Crystal & Symmetry & Theory & Remark & m$_{e}$* [m₀] \\
\hline
MgCu$_{2}$SiSe$_{4}$ & I$\bar{4}$2m, #121 & DFT (PBEsol) & - & 0.11 \\
In3GaAlAs5 & Cm & r2SCAN meta-GGA & - & 0.04 \\
AlB$_{3}$N$_{3}$P & Cm, #8 & DFT (PBEsol) & - & 0.73 \\
RbNaPtH2 & R3m & DFT (PBEsol) & - & 0.52 \\
Cs2RbNa3As2 & R-3m & OFR2 & - & 0.15 \\
Ba$_{3}$SrAsBiO & Imm2, #44 & r2SCAN+D3(BJ)-ATM & - & 0.23 \\
KBa$_{2}$TlI$_{6}$ & R3, #146 & DFT (PBEsol) & doubtful & 1.23 \\
In$_{4}$SnO$_{8}$ & C2/m, #12 & vdW-DF-C09 & - & 0.20 \\
CaMgSe2 & P4/mmm & WC & doubtful & 0.28 \\
Ca$_{2}$PbCl$_{6}$ & C2/m, #12 & DFT-LDA & - & 0.77 \\
Zn$_{2}$GaPN$_{4}$ & I$\bar{4}$, #82 & optB86b-vdW+U & - & 0.30 \\
Rb2AuCuSe2 & C2/m & DFT (PBEsol) & - & 0.32 \\
TlMgBiBr$_{6}$ & P312, #149 & DFT (PBEsol) & - & 0.91 \\
Mg2SeTe & P4/mmm & GLLB-SC & - & 0.28 \\
AgCuZnSiTe$_{4}$ & I$\bar{4}$, #82 & rev-vdW-DF2 & - & 0.06 \\
Cs$_{2}$CaMgBi$_{2}$ & P$\bar{4}$m2, #115 & r2SCAN meta-GGA & - & 0.14 \\
B$_{2}$NP & P$\bar{4}$m2, #115 & GFN1-xTB (tight binding) & - & 0.63 \\
MgHgZn$_{2}$O$_{4}$ & P3m1, #156 & HSE03 & - & 0.25 \\
BaLiN & I4mm, #107 & DFT (PBEsol) & - & 0.25 \\
Pb4SnTe5 & Immm & DFT (PBEsol) & doubtful & 0.12 \\
Ba$_{2}$OsBiO$_{6}$ & R$\bar{3}$, #148 & r2SCAN meta-GGA & not the ground state & 0.60 \\
MgSnZn2Te4 & I-4 & r2SCAN meta-GGA & doubtful & 0.57 \\
SrSnS$_{3}$ & R$\bar{3}$c, #167 & DFT (PBEsol) & - & 0.53 \\
HgZn3S2Se2 & Pm & GLLB-SC & - & 0.13 \\
CdTiN$_{2}$ & R$\bar{3}$m, #166 & HSE06 hybrid DFT & - & 1.02 \\
In$_{2}$AlGaSe$_{6}$ & P1, #1 & HSEsol & - & 0.17 \\
Rb$_{2}$H$_{2}$S & C2/c, #15 & r2SCAN meta-GGA & - & 0.63 \\
Mg$_{4}$Hg$_{2}$TeS$_{5}$ & P1, #1 & r2SCAN meta-GGA & - & 0.25 \\
Rb$_{2}$SnF$_{2}$Cl$_{4}$ & C2/m, #12 & WC & - & 0.79 \\
Hf$_{2}$HgI$_{2}$Br$_{2}$ & C2/m, #12 & r2SCAN+rVV10 & doubtful & 0.58 \\
Sc$_{2}$AlN$_{3}$ & Cmcm, #63 & HISS+SOC & - & 0.35 \\
FrLiCdTeSe & C222$_{1}$, #20 & r2SCAN+SOC & - & 0.18 \\